| formula | system | theory | remark | result |
|---|---|---|---|---|
| non-crystalline La₂Si₂O₇ | reaction La-O + H2 → La-H + H-O of one molecule with one La-O bond, single reaction site chosen for low ETS and low E_product, 2.36 Å bond, first shell of attacked La: 7 O, of leaving O: 3 La, θ at O = 109° and 110° relative to the bond | r²SCAN+rVV10 | barely checked against measurements; a learned potential made the glass; probably about 0.2 eV too low, to judge by coupled cluster on molecules; the search is unsure in glasses with a metal; includes the molecule's move from another atom, where it may react more easily; the attacked bond doesn't fully break | activation energy relative to the molecule's lowest-energy state next to the bond 0.32 eV |
| ZnF₂(110) with one added ZnF₂ unit | ligand transfer F* + HCl → Cl* + HF, which hands Cl to the added Zn atom (originally bonded to 5 F), surface area of 1.65 nm² per cell | r²SCAN+rVV10 | this method missed its lab check on barriers | Ea from the adsorbed state 0.03 eV; ΔETS (relative to the separated reactants) -0.65 eV; reverse barrier from the adsorbed products 0.26 eV |
| (101) surface of α-cristobalite SiO₂ with 4.9 Q³ silanols per nm² | reaction O-ZnCl* + H2O → O-Zn(OH)* + HCl (co-reactant's ligand exchange; following O-H* + ZnCl2 → O-ZnCl* + HCl; the grafted Zn is bonded to one O and one OH of the surface), in-plane supercell area of 1.63 nm² | HSE06-D3(BJ)//r²SCAN+rVV10 with a CCSD(T) cluster correction | r2SCAN+rVV10 missed its lab check on barriers | activation energy Ea measured from the adsorbed state 1.77 eV; ΔETS (vs. separated reactants) 0.71 eV; reverse barrier from the adsorbed products 0.20 eV; overall energy barrier including desorption (largest rise from any state to a subsequent one) 1.94 eV |
| clean GaAs(110) | reaction Te (adatom) + As (top layer) → Te (top layer) + As (adatom) (an adatom's exchange into the top layer), 1.35 nm² cell | r²SCAN+rVV10 | not checked against measurements | activation barrier 0.78 eV; activation energy of the reverse reaction 0.51 eV |
| amorphous Si₃N₄ functionalized with NH₂ (4.3/nm²) and NH (4.3/nm²) | etch step (*N)2(*NH)Si(NH2) + HF(g) + HF(g) → (*N)2SiF(NH2)···*NH2 + HF(g) (HF adding across the Si-N back bond (to *NH), with a second HF as the proton's relay), Si with initial-state bonds to N at 1.71, 1.71, 1.81 and 1.85 Å, in a 1.16 nm² cell | RPBE//r²SCAN+rVV10 | r2SCAN+rVV10 missed its lab check on barriers; a higher saddle may lie on the way; a proton is already shared or passed in the adsorbed state; its edge-sharing tetrahedra may be unusually reactive; one patch of a glass that a learned potential made; one site of one small amorphous model; other bonds change too; the saddle covers only a later part of the step; the surface is metastable, as it has a lower form | Ea (from the adsorbed state) 1.18 eV |
| H-passivated Ge(001)-(2×1) | reaction SnCl2(g) + H* → SnHCl2* (insertion in a surface bond) at a surface Sn atom next to Ge, A = 2.56 nm² per surface cell | HSE06-D3(BJ)//r²SCAN+rVV10 with a CCSD(T) cluster correction | not checked against measurements | Ea from the adsorbed state 1.32 eV; energy of the transition state above the separated reactants 0.46 eV; activation energy of the reverse reaction 1.34 eV; overall reaction barrier, maximum energy rise from any state to a subsequent state 1.32 eV |
| H-covered AlN(000-1) | reaction CH3(g) + H* → CH4(g) (abstraction by a radical) at a surface N atom, H on three top atoms in four, 1.00 nm² cell | r²SCAN+rVV10 | this method missed its lab check on barriers | activation energy Ea measured from the adsorbed state 0.48 eV; ΔETS (vs. separated reactants) 0.27 eV; reverse barrier from the adsorbed products 0.41 eV |
| silicon-rich hydrogenated amorphous silicon nitride (SiN:H) with 13% H (modelled as Si52N56H16) | reaction Si-Si + NH3 → Si-NH2 + H-Si of one molecule with one Si-Si bond, mean over 3 typical bonds | rev-vdW-DF2 on r²SCAN+rVV10 geometries | barely checked against measurements; the glass is a bond-switching model; probably about 0.2 eV too low, to judge by coupled cluster on molecules; many such bonds gave no path; at some sites a higher saddle may lie on the way; at some sites it includes the molecule's move from another atom, where it may react more easily | activation energy relative to the molecule's lowest-energy state next to the bond 2.00 eV |
| Ge(110) with a single fluorine atom chemisorbed on each first-layer germanium atom | etch step (*Ge)(*GeF)GeF2 + HCl(g) → (*Ge)GeClF2 + *GeHF (HCl breaking the Ge-Ge chain bond; once the site has reacted with 1 F2), simulation cell of 1.36 nm² | HSE06-D3(BJ)//r²SCAN+rVV10 with a ωB97M-V cluster correction | r2SCAN+rVV10 missed its lab check on barriers | Ea (from the adsorbed state) 1.70 eV; ΔETS vs. isolated reactants 1.34 eV; reverse barrier height 1.68 eV |
| hydroxylated ZnO(101̄0) (wurtzite) with 3.0 terminal OH, 3.0 bridging OH and 3.0 H₂O per square nanometre | reaction O-H* + WF6 → O-WF5* + HF (first ligand exchange), A = 1.34 nm² per surface cell | r²SCAN+rVV10 | this method missed its lab check on barriers; other bonds change too | Ea from the adsorbed state 1.17 eV; energy of the transition state above the separated reactants -0.70 eV; reverse barrier from the adsorbed products 0.65 eV; overall energy barrier including desorption (largest rise from any state to a later one) 1.24 eV |
| clean (2×1)-reconstructed Si₀.₅Ge₀.₅(001) under −2.0% epitaxial strain, matched to Si | reaction AsH3(g) → AsH2* + H* (dissociative adsorption; AsH2 goes to the Si atom and H to the Ge atom) at the two atoms of one dimer (bare Si and bare Ge), A = 2.36 nm² per surface cell | HSE06-D3(BJ)//r²SCAN+rVV10 | r2SCAN+rVV10 missed its lab check on barriers; one random arrangement of the alloy | Ea from the adsorbed state 0.79 eV; energy of the transition state above the separated reactants -0.35 eV; activation energy of the reverse reaction 1.72 eV |
| clean InP(110) slab | etch step (*Cl)(*PCl)InCl2 → the surface without it + InCl3(g) (InCl3 leaving; once the site has reacted with 3 Cl2), surface area of 1.47 nm² per cell | RPBE//r²SCAN+rVV10 | not checked against measurements; a lower path may exist; it's only for a move to another site; the saddle may be that of another motion | activation barrier 0.76 eV; reverse barrier from the adsorbed products 0.76 eV; overall barrier including desorption (largest rise from any state to a later one) 0.76 eV |
| otherwise clean Si(001)-2×1 | reaction SiHCl2* → SiHCl* + Cl* (decomposition of an adsorbed fragment; the group's Cl moves to a surface Si atom that is three or more bonds from its site, and its Si atom bonds to a surface Si atom that is two bonds from its site) at the two atoms of one dimer (Si-SiHCl2 and Si-H), 2.36 nm² cell | HSE06-D3(BJ)//r²SCAN+rVV10 | r2SCAN+rVV10 missed its lab check on barriers; a state with two lone dangling bonds may have a lower, spin-polarized form; the reference surface relaxed to a lower form | activation barrier 0.62 eV; activation energy of the reverse reaction 1.10 eV |
| adsorbate-free InAs(110) | reaction CBr4(g) → CBr3* + Br* (dissociative adsorption; CBr3 goes to the In atom and Br to the As atom) at two bonded surface atoms (bare In and bare As), A = 1.57 nm² per surface cell | RPBE//r²SCAN+rVV10 | r2SCAN+rVV10 missed its lab check on barriers; other bonds change too; the saddle may be that of another motion | activation barrier relative to an intermediate 0.79 eV; energy of the transition state above the separated reactants 0.71 eV; Eb,rev from an intermediate state 0.77 eV |
| LaF₃ (0001) surface | ligand transfer F* + SiHCl3 → Cl* + SiHFCl2, which hands Cl to a top La atom (originally bonded to 9 F), surface area of 1.33 nm² per cell | RPBE//r²SCAN+rVV10 | r2SCAN+rVV10 missed its lab check on barriers; a higher saddle may lie on the way; other bonds change too | Ea from the adsorbed state 0.01 eV; ΔETS (relative to the separated reactants) 0.52 eV; reverse barrier from the adsorbed products 0.48 eV |
| unmodified anatase TiO₂(001) | etch step *TiCl + HCl(g) → *TiCl-Cl + H (on 1 O) (HCl splitting its H-Cl bond; once the site has reacted with 1 HCl), surface area of 1.28 nm² per cell | rev-vdW-DF2//r²SCAN+rVV10 | not checked against measurements; a barrierless path may exist; a higher saddle may lie on the way; the saddle covers only a later part of the step; the surface is metastable, as it has a lower form | Ea from the adsorbed state 0.37 eV; ΔETS (relative to the separated reactants) 0.09 eV; overall activation energy, taken as the largest climb from any state to a later one 0.37 eV |
| amorphous Si₄₀C₄₄H₆₀ (SiC:H, [H] = 42 at.%) | reaction Si-H + H2S → Si-SH + H2 of one molecule with one Si-H bond, for the bond with the lowest-energy transition state found | r²SCAN+rVV10 | barely checked against measurements; the glass is a bond-switching model; probably about 0.2 eV too low, to judge by coupled cluster on molecules | activation energy relative to the molecule's lowest-energy state next to the bond 1.48 eV |
| adsorbate-free GaSb(110) | reaction PH2C(CH3)3(g) → PHC(CH3)3* + H* (dissociative adsorption; PHC(CH3)3 goes to the Ga atom and H to the Sb atom) at two bonded surface atoms (bare Ga and bare Sb), A = 1.58 nm² per surface cell | r²SCAN+rVV10 | this method missed its lab check on barriers | Ea from the adsorbed state 1.57 eV; energy of the transition state above the separated reactants 0.38 eV; activation energy of the reverse reaction 0.66 eV |
| otherwise unpassivated InN(101̄0) surface | reaction C2H5* + H* → C2H6(g) (recombinative desorption) at two top atoms that face each other across a trough (In-C2H5 and N-H), A = 1.61 nm² per surface cell | rev-vdW-DF2//r²SCAN+rVV10 | r2SCAN+rVV10 missed its lab check on barriers | activation energy from the start of the reaction path 1.54 eV; reverse barrier from the adsorbed products 0.73 eV |
| non-crystalline InGaZnO₄ | reaction Zn-O + H2 → Zn-H + H-O of one molecule with one Zn-O bond, at one 1.99 Å bond picked for a low product, with the attacked Zn bonded to 4 O, and the leaving O to 1 Ga, 1 Zn and 1 In at angles of 100° and 116° to the bond | r²SCAN on r²SCAN+rVV10 geometries | barely checked against measurements; a learned potential made the glass; other bonds change too; probably about 0.2 eV too low, to judge by coupled cluster on molecules; the search is unsure in glasses with a metal; reducing the cations instead may be far more favourable | activation energy relative to the molecule's lowest-energy state next to the bond 0.44 eV |
| (112̄0) surface of α-AlF₃ | ligand transfer F* + Hacac → acac* + HF, which hands acac to a top Al atom (originally bonded to 5 F), surface area of 1.39 nm² per cell | ωB97M-V//r²SCAN+rVV10 | r2SCAN+rVV10 missed its lab check on barriers; a lower path may exist; the saddle may be that of another motion | Ea from the adsorbed state 0.85 eV; ΔETS (relative to the separated reactants) -1.60 eV; reverse barrier from the adsorbed products 0.85 eV |
| hydroxylated β-Ga₂O₃(010) with a terminal-OH coverage of 5.8 per nm² and a bridging-OH coverage of 5.8 per nm² | reaction O-H* + Ti(NMe2)4 → O-Ti(NMe2)3* + HNMe2 (first ligand exchange), A = 1.37 nm² per surface cell | RPBE//r²SCAN+rVV10 | r2SCAN+rVV10 missed its lab check on barriers; a lower path may exist | Ea from the adsorbed state 0.25 eV; energy of the transition state above the separated reactants 1.29 eV; reverse barrier from the adsorbed products 0.64 eV; overall energy barrier including desorption (largest rise from any state to a later one) 1.29 eV |
| non-crystalline MgSiO₃ | reaction Si-O + H2 → Si-H + H-O of one molecule with one Si-O bond, for the bond with the lowest-energy transition state found | r²SCAN+rVV10 | barely checked against measurements; a learned potential made the glass; probably about 0.2 eV too low, to judge by coupled cluster on molecules; the search is unsure in glasses with a metal | activation energy relative to the molecule's lowest-energy state next to the bond 1.49 eV |
| α-Al₂O₃(0001) slab with a fluorinated surface holding 15.3 F per nm² | ligand transfer F* + Al(CH3)3 → CH3* + AlF(CH3)2, which hands CH3 to a top Al atom (originally bonded to 3 O and 3 F; already with 2 CH3 in place of as many F), surface area of 1.37 nm² per cell | rev-vdW-DF2//r²SCAN+rVV10 | r2SCAN+rVV10 missed its lab check on barriers; a lower path may exist; a surface atom is also pulled from its site; other bonds change too; the saddle may be that of another motion | Ea from the adsorbed state 1.04 eV; ΔETS (relative to the separated reactants) 0.63 eV; reverse barrier height referenced to an intermediate 0.73 eV; overall barrier including desorption (largest rise from any state to a later one) 1.56 eV |